At the r²SCAN+rVV10 level, Fm-3m Ag(100) on Pm-3m KZnF3(100) shows a smallest cross-interface atomic separation of 2.55 Å and an interface dipole potential of -0.202 eV.
At the r2SCAN meta-GGA level, the (100) orthorhombic Sr7In3O2 surface (Cmmm, #65) shows a WF of 2.63 eV.
At the HSE06 hybrid DFT level, rhombohedral LaBN2 (R-3c, #167) shows a calculated direct gap Eg^dir of 3.09 eV and a calculated band gap with SOC of 3.06 eV.
According to r²SCAN+rVV10, NaMgF3 (010) [Pnma] grown on GdTaO4 (001) [P2/c] has an interface separation energy of 1.58 J m-2, a smallest cross-interface atomic separation of 2.02 Å and an interface dipole potential of -0.368 eV.
At the r²SCAN+rVV10 level, BiGaO3 (010) [Pcca] grown on La4Ti3O12 (0001) [R-3] shows an interface separation energy of 1.04 J m-2, a smallest cross-interface atomic separation of 2.33 Å and an interface dipole potential of 0.00792 eV.
At the r²SCAN+rVV10 level, LuS (100) [Fm-3m] grown on AlInN2 (010) [Pmc21] [wurtzite (10-10)] shows a smallest cross-interface atomic separation of 2.14 Å and an interface dipole potential of -1.53 eV.
At the r²SCAN+rVV10 with HSE06 band edges level, the TlI (010) [Cmcm]/BaI2 (101) [Pnma] heterojunction, lattice match 2 shows a valence band step from BaI2 to TlI of 0.640 eV and a conduction band step from BaI2 to TlI of -1.01 eV.
According to r²SCAN+rVV10, CaSe (100) [Fm-3m] grown on PbBrF (001) [P4/nmm] has an interface separation energy of 0.570 J m-2, a smallest cross-interface atomic separation of 2.92 Å and an interface dipole potential of -0.468 eV.
According to r²SCAN+rVV10 with HSE06 band edges, the GaSb (100) [F-43m]/RbN3 (001) [I4/mcm] heterojunction has a valence band step from RbN3 to GaSb of 2.52 eV and a conduction band step from RbN3 to GaSb of -2.43 eV.
According to r²SCAN with HSE06 band edges, the GdSi–ZnS (001) interface (remark: this method failed a lab check: a barrier's change between two contacts on one III–V crystal; this method failed a lab check: a barrier's change between two nitrides or other such compounds on Si or Ge; 4f levels left out) has a ΦBn of 0.735 eV and a ΦBp of 2.62 eV.
At the r²SCAN+rVV10 with HSE06 band edges level, Fd-3m TiW(110) [bcc (110)] on F-43m BN(110) (remark: this method failed a lab check: a barrier's change between two metals on one substrate) shows a ΦBn of 3.14 eV and a ΦBp of 2.65 eV.
At the r²SCAN+rVV10 level, LuPO4 (100) [I41/amd] grown on WSe2 (0001) [P63/mmc] shows an interface separation energy of 0.362 J m-2, a smallest cross-interface atomic separation of 3.06 Å and an interface dipole potential of 0.192 eV.
According to r²SCAN+rVV10 with HSE06 band edges, the KBr (100) [Fm-3m]/K2Se (110) [Fm-3m] heterojunction, lattice match 2 has a valence band step from K2Se to KBr of -1.93 eV and a conduction band step from K2Se to KBr of 0.623 eV.
According to r²SCAN+rVV10 with HSE06 band edges, the SnO2 (100) [P42/mnm]/Ca3WO6 (010) [P21/c] heterojunction, lattice match 2 has a valence band step from Ca3WO6 to SnO2 of 0.462 eV and a conduction band step from Ca3WO6 to SnO2 of -1.30 eV.
At the HSE06 + SOC level, In0.375Al0.625As0.625Sb0.375/In0.4375Al0.5625As0.6875Sb0.3125 on In0.125Al0.875Sb(001) shows a conduction band step from In0.375Al0.625As0.625Sb0.375 to In0.4375Al0.5625As0.6875Sb0.3125 of -0.110 eV, a valence band step from In0.4375Al0.5625As0.6875Sb0.3125 to In0.375Al0.625As0.625Sb0.375 of -0.0318 eV, a calculated energy gap of In0.375Al0.625As0.625Sb0.375 of 0.940 eV and a calculated energy gap of In0.4375Al0.5625As0.6875Sb0.3125 of 0.799 eV.
According to r²SCAN+rVV10 with HSE06 band edges, the RbCl (100) [Fm-3m]/Ge (100) [Fd-3m] heterojunction has a valence band step from Ge to RbCl of -3.77 eV and a conduction band step from Ge to RbCl of 1.85 eV.
According to HSE06 + SOC, CdSe/Cd0.6875Mg0.3125Se on Zn0.125Cd0.875Se(001) has a conduction band step from CdSe to Cd0.6875Mg0.3125Se of 0.342 eV, a valence band step from Cd0.6875Mg0.3125Se to CdSe of 0.239 eV, a calculated energy gap of CdSe of 1.37 eV and a calculated energy gap of Cd0.6875Mg0.3125Se of 1.96 eV.
At the r2SCAN meta-GGA level, the (001) orthorhombic Zr3P surface (Cmcm, #63) shows a surface energy per unit area of 1.90 J m-2.
At the r²SCAN+rVV10 level, Pm-3m CsCl(110) on Pm-3m CsAu(110) shows an interface separation energy of 0.547 J m-2, a smallest cross-interface atomic separation of 3.54 Å and an interface dipole potential of -0.0282 eV.
According to r2SCAN meta-GGA, the (113) tetragonal CaErIr2 surface (P4/mmm, #123) has a surface energy per unit area of 1.51 J m-2.
At the G0W0 with spin-orbit coupling level, NaCa2IO6 (P21/c) shows a calculated band-gap energy of 5.79 eV.
At the r2SCAN meta-GGA level, the Ca3Au/a-Al2O3 interface (remark: a learned potential made the glass; this method failed a lab check: effective work function on HfO₂) shows a Φm,eff of 3.26 eV.
According to r²SCAN+rVV10, ZrW2 (110) [Fd-3m] grown on ZnSe (110) [F-43m] has a smallest cross-interface atomic separation of 2.50 Å and an interface dipole potential of -0.0879 eV.
According to r²SCAN+rVV10, Y3GaO6 (110) [Cmc21] grown on AlNbO4 (20-1) [C2/m] has an interface separation energy of 1.15 J m-2, a smallest cross-interface atomic separation of 1.88 Å and an interface dipole potential of -0.320 eV.
According to r²SCAN+rVV10 with HSE06 band edges, P42/nmc Nb4O5(100) on Fm-3m NaCl(100), fit 2 (remark: this method failed a lab check: a barrier's change between two metals on one substrate) has a ΦBn of 1.88 eV and a ΦBp of 4.81 eV.
At the r²SCAN+rVV10 level, MgI2 (0001) [P-3m1] grown on La2O2Se (0001) [P-3m1] shows an interface separation energy of 0.307 J m-2, a smallest cross-interface atomic separation of 3.66 Å and an interface dipole potential of -0.291 eV.
At the r²SCAN+rVV10 with HSE06 band edges level, Pt (111) [Fm-3m] deposited on CaS (100) [Fm-3m], lattice match 2 (remark: this method failed a lab check: a barrier's change between two metals on one substrate) shows a ΦBn of 1.35 eV and a ΦBp of 2.05 eV.
At the DFT (PBEsol) level, hexagonal Zr3Ti3BeGe2 (P-62m, #189) shows a magnetic moment per atom of 0.00 μB/atom.
According to r2SCAN meta-GGA, the (01-18) rhombohedral Pt3InSn surface (R-3m, #166) has a surface energy per unit area of 1.17 J m-2.
According to r²SCAN+rVV10, PtSe2 (0001) [P-3m1] grown on Bi2Ru2O7 (111) [Fd-3m] has an interface separation energy of 0.692 J m-2, a smallest cross-interface atomic separation of 2.68 Å and a work function of PtSe2 minus that of Bi2Ru2O7 of 1.24 eV.
At the r²SCAN+rVV10 level, F-43m ZnS(110) on Pnma SrCO3(001), fit 2 shows an interface separation energy of 0.445 J m-2, a smallest cross-interface atomic separation of 2.01 Å and an interface dipole potential of 2.43 eV.
At the r²SCAN+rVV10 with HSE06 band edges level, the LaOF (001) [P4/nmm]/LaOCl (001) [P4/nmm] heterojunction shows a valence band step from LaOCl to LaOF of -0.0297 eV and a conduction band step from LaOCl to LaOF of 0.762 eV.